DFT results

We ran r2SCAN meta-GGA on Mn3Bi2S2 (space group I213) and found that its heat of formation is -0.44 eV/atom. When CuMg₄O₅ (space group C2/m) is calculated with r²SCAN+U, the average volume per atom is 9.3 Å³ per atom.